DFT results

Calculations on the reaction O-H* + SiH3(nBu) → O-SiH2(nBu)* + H2 (SiH3(nBu) = butylsilane) on amorphous SiO2 surface with an OH density of 4.1 nm⁻² (simulation cell cross-section 1.45 nm²) with rev-vdW-DF2//r²SCAN+rVV10 (remark: r2SCAN+rVV10 missed its lab check on barriers; one patch of a glass that a learned potential made; the slab has a lower form) yield a transition-state energy relative to the adsorbed state of 1.49 eV and an apparent activation energy relative to the separated reactants of 0.82 eV.
With RPBE//rev-vdW-DF2, we obtain for NiCp2 adsorbed on Ni-terminated δ-Ni2Si(100) (axes b < a < c) (remark: the same calculation in rev-vdW-DF2 missed its lab check) an adsorption energy ΔE_ads (exothermic negative) of -0.43 eV and a formation energy, ΔE_form, using solid Ni, CH4 gas and H2 gas as references of 13.52 eV.
With r²SCAN+rVV10, we obtain for a single Cu adatom on Mo(110) with Pb in a quarter of its top layer (remark: the added element's arrangement is assumed) a distance to the closest Mo atom at the energetically most favorable site of 2.56 Å, a height above the topmost atom of the clean surface at the most stable adsorption site of 1.02 Å, a QTAIM (Bader) charge at the minimum-energy site of -0.26 e and a size of the adatom's Hirshfeld spin moment at its lowest-energy binding site of 0.00 μB.
Calculations on the gas-phase dissociative electron attachment e⁻ + ZnEt(NH2) → Zn(NH2)⁻ + C2H5 with r²SCAN-D4//ωB97X-D3(BJ) (remark: not checked against measurements) yield a 0 K thermochemical limit for the reaction of 1.61 eV.
Calculations on gaseous HfCl4(CO)⁺ (doublet, cation of: carbonyltetrachlorohafnium) with ωB97X-D3(BJ) yield a Hirshfeld charge q(Hf) of 0.69 e, an algebraically smallest Hirshfeld charge of an individual chlorine atom of -0.06 e, a highest q_Hirshfeld among the Cl atoms of 0.10 e, a Hirshfeld fragment charge of CO of 0.26 e, a Hirshfeld spin population on the Hf atom of 0.00 and a minimum Hirshfeld spin population on any Cl atom of 0.00.
Calculations on HCO(ads) on Ni(111) with r²SCAN+rVV10//rev-vdW-DF2 (remark: the same calculation in rev-vdW-DF2 missed its lab check) yield a reaction energy to form it from the gases CH4, H2O and H2 of 1.66 eV.
With HSE06-D3(BJ)//r²SCAN+rVV10 with a CCSD(T) cluster correction, we obtain for the reaction BH3(g) → BH2* + H* (dissociative adsorption) at two bonded surface atoms (bare Si and bare Si) on otherwise H-covered Si(110) (1.25 nm² cell) (remark: not checked against measurements) a reaction energy ΔE, separated reactants → product of -2.10 eV.
With r²SCAN-D4//ωB97X-D3(BJ), we obtain for the gas-phase dissociative electron attachment e⁻ + FeH → Fe + H⁻ (remark: not checked against measurements) a 0 K thermochemical limit for the reaction of 1.63 eV.
Calculations on the vapor-phase ligand metathesis of AlF3 with AlH3 giving AlHF2 and AlH2F with collision theory for hard spheres 5 Å across (remark: not checked against measurements; no saddle was found, and the real rate may be far lower; the pair may be trapped as a complex) yield a log10 of an upper limit on the rate constant (cm³ molecule⁻¹ s⁻¹) at 100 °C in the high-pressure limit of -9.3, a log10 of an upper limit on the rate constant (cm³ molecule⁻¹ s⁻¹) at 200 °C in the high-pressure limit of -9.3, a log10 of an upper limit on the rate constant (cm³ molecule⁻¹ s⁻¹) at 300 °C in the high-pressure limit of -9.2 and a log10 of an upper limit on the rate constant (cm³ molecule⁻¹ s⁻¹) at 400 °C in the high-pressure limit of -9.2.
Calculations on the reaction Si2H6* + F* → SiH3SiH2* + HF* on Si-terminated tetragonal WSi2(112) with rev-vdW-DF2 yield a silicon-hydrogen distance in the activated complex (bond being broken) of 1.84 Å, a transition-state H–F distance for the bond being formed of 1.26 Å, a magnitude of the imaginary frequency at the transition state in the rigid-slab approximation of 1063 1/cm, a total net Bader charge of the adsorbed species in the TS geometry of -0.51 e and a zero-point vibrational energy correction to the forward reaction barrier of -0.10 eV.
Calculations on an O atom (neighbours Zn at 1.94 Å (which has 5 O), Ga at 1.95 Å (5 O), Ga at 2.02 Å (5 O), Zn at 2.08 Å (5 O)) in InGaZnO4 (amorphous) (pristine structure from quench run 6, 1 eV line broadening, absolute energy scale set by the measured peak of ZnO) with r²SCAN with a full core hole (remark: such values missed their lab check; a learned potential made the glass) yield a rising-edge energy at 0.25 Mb in the O K-edge absorption spectrum of 532.67 eV, an O K-edge absorption centroid position in the 528–548 eV window of 539.11 eV, a X-ray absorption peak energy Ep (O K edge, 1st of 3 peaks) of 534.9 eV, an O K-edge XAS peak position (peak 2 of 3) of 540.0 eV and an O K-edge absorption peak energy (3rd of 3 peaks) of 541.4 eV.
Calculations on gaseous SiHMe3⁺ (doublet, cation of: trimethylsilane) with ωB97X-D3(BJ) yield a Hirshfeld charge q(Si) of 0.54 e, a q_Hirshfeld(terminal H on central Si) of -0.03 e, a least positive q_Hirshfeld on one Me ligand of 0.07 e, a maximum Hirshfeld charge on a single methyl ligand of 0.35 e, a Hirshfeld spin population on the Si atom of 0.19 and a Hirshfeld spin on the terminal H bound directly to the central Si of 0.02.
Calculations on the reaction Ge2H6(g) → GeH3* + GeH3* (dissociative adsorption) at the two atoms of one dimer (bare Si and bare Si) on H-covered silicon (001) surface with 2×1 periodicity, apart from the reaction site, containing one subsurface Sb atom just under the reaction site (periodic surface cell, 2.36 nm²) with rev-vdW-DF2//r²SCAN+rVV10 (remark: not checked against measurements) yield an adsorption energy prior to reaction, negative for binding of -0.42 eV and a reaction energy ΔE, separated reactants → product of -1.63 eV.
Calculations on a Co dopant on a B site (CoB) in BN (No. 216) (lowest formation energy configuration for each q) with HSE06 hybrid DFT (remark: not checked against measurements) yield a change in charged-state formation energy at EF = VBM, q = -1, hydrostatic ΔV/V = -1.5% of 377 meV, a change in charged-state formation energy at EF = VBM, q = -1, hydrostatic ΔV/V = +1.5% of -368 meV, a strain-induced change in formation energy of the defect in charge state -1 with the Fermi level at the valence band maximum, most favourable orientation, (001) biaxial strain of -2% of 666 meV, a strain-induced change in formation energy of the defect in charge state -1 with the Fermi level at the valence band maximum, most favourable orientation, (001) biaxial strain of +2% of -958 meV, an E_form(ε = -1%) − E_form(ε = 0), uniaxial σ ∥ [110], q = -1, EF = EV, lowest-energy orientation of 141 meV and an E_form(ε = +1%) − E_form(ε = 0), uniaxial σ ∥ [110], q = -1, EF = EV, lowest-energy orientation of -244 meV.
Calculations on Co_Si-V_Si pair in CoSi (No. 198) with DFT (PBEsol) (remark: the same calculation in r2SCAN missed its lab check on diffusion in compounds; uses lower magnetic states in which it wasn't relaxed) yield a migration barrier of 1.11 eV and a sum of defect formation energy and migration barrier, stoichiometric crystal at 300 °C of 4.27 eV.
With HSE06 hybrid DFT, we obtain for B on Si's site next to C on Si's site in beta-Si3N4 (P63/m) (in its lowest form at each charge) (remark: the supercell may bias an open shell's anisotropy; not checked against measurements) a lowest eigenvalue of the elastic dipole tensor in charge state +1, with the Fermi level at the VBM (positive for lattice expansion) of -33.4 eV, a median eigenvalue of Pij for q = +1 and EF = Ev (positive = lattice expansion) of -15.0 eV and an elastic dipole tensor, max. principal value (q = +1, EF at VBM, > 0 for expansion) of -3.5 eV.